DFT results

* surface dissociation step NCCN(ad) → 2 CN(ad) on iridium(111): harmonic transition-state theory on r²SCAN+rVV10//rev-vdW-DF2 (remark: the same calculation in rev-vdW-DF2 missed its lab check on barriers) lg(k_fwd/s⁻¹) at 200 °C 5.6, lg(k_fwd/s⁻¹) at 300 °C 6.8, lg(k_fwd/s⁻¹) at 400 °C 7.7, log10 of the reverse rate coefficient in s⁻¹ per surface site at 300 °C, for unit coverages of the reacting species -0.5